Task: estimate the r2SCAN with HSE06 band edges result for a N(Se) center in ScSe₂ (C2/m, No. 12) (4i site at (0.19, 0, 0.72), under the growth conditions most favorable for the defect) (remark: further charges may be stable).
Answer: midgap formation energy 2.31 eV